DFT results

crystal, space group, functional, result
zirconium palladium nitride Zr4PdN2, Cmcm, r2SCAN, EFG tensor eigenvalue V_zz for N -0.19 ×10²¹ V/m²; N quadrupolar asymmetry parameter η_Q 0.90; size of the N NMR quadrupolar coupling C_Q 0.092 MHz; frequency of the uppermost N NQR line 0.090 MHz
ScCu8Zn4, I4/mmm, r2SCAN, ρλ along the worst axis 12.7 ×10⁻¹⁶ Ω m²
Mg2HF3, Amm2, r2SCAN, EFG tensor eigenvalue V_zz for H -0.53 ×10²¹ V/m²; H quadrupolar asymmetry parameter η_Q 0.69; size of the H NMR quadrupolar coupling C_Q 0.037 MHz; frequency of the uppermost H NQR line 0.034 MHz
In-Ga-Sn compound InGa7Sn2, Cmmm, r2SCAN, average atomic basin volume of indium from Bader analysis 23.9 Å3; average atomic basin volume of gallium from Bader analysis 20.1 Å3; average atomic basin volume of tin from Bader analysis 30.2 Å3
MnVF6, P-1, r²SCAN+U, hole mass m_h at 16° off the b-axis 5.9 m0; hole effective mass m_h* at 15° to the [10−1] axis 6.2 m0; hole effective mass m_h* at 3° to the [1−11] axis 19 m0
V-Ir-Pt compound V3Ir2Pt, P4/mmm, r2SCAN, logarithmic volume derivative of the magnetic moment 8.94; bulk modulus −V(∂P/∂V) 260 GPa
Sr-Ca-Rh compound SrCa3Rh, P-1, r2SCAN, formation enthalpy -0.21 eV per atom
strontium calcium zinc oxide SrCa2ZnO4, Cmcm, r2SCAN, shear modulus μ 59.2 GPa; modulus of elasticity 150 GPa; Poisson ratio (ν) 0.27; density ρ 4.38 g/cm^3; bulk modulus −V(∂P/∂V) 107 GPa; universal anisotropy index A^U 0.48
GaCa2SbO6, P2_1/c, r2SCAN, electron effective mass along b 0.41 m0; m_e* (⊥ ab) 0.48 m0; m_e*[100] 0.52 m0
SrHf7O15, P-1, HSE06, "computed E_g^dir 5.91 eV; computed electronic band gap E_g with SOC included 5.87 eV; computed direct gap E_g,dir with spin-orbit coupling included 5.87 eV"
Ca-La-Pd compound CaLa2Pd, Pnma, r2SCAN, magnetic moment 0.12 μ_B/atom
Ti-Rh-Ga compound Ti5Rh4Ga, P4/mmm, r2SCAN, "ħω_p (intraband, unscreened) 4.52 eV; minimum unscreened ħω_p over polarizations 2.94 eV; ħω of the lowest plasmon 12.37 eV; solar-weighted absorptance of an optically thick sample 42 %; T_lum (film thickness 10 nm) 28 %; hyperbolic bandwidth 0.00 eV"
barium zinc fluoride BaZnF4, I4_1/a, r2SCAN, VB1–VB2 splitting 0.00 eV
Sc-Zn-Ga-Al compound Sc4ZnGaAl2, R-3m, r2SCAN, shear modulus μ 45.8 GPa; modulus of elasticity 116 GPa; Poisson ratio (ν) 0.26; density ρ 4.05 g/cm^3; bulk modulus −V(∂P/∂V) 81.8 GPa; universal anisotropy index A^U 4.8
gadolinium iridium hydride GdIrH6, R-3m, HSE06, computed E_g 2.98 eV
yttrium uranium oxide YUO4, R-3m, r²SCAN+U, convex hull distance ΔE_hull 0.0 meV per atom; density ρ 8.42 g/cm^3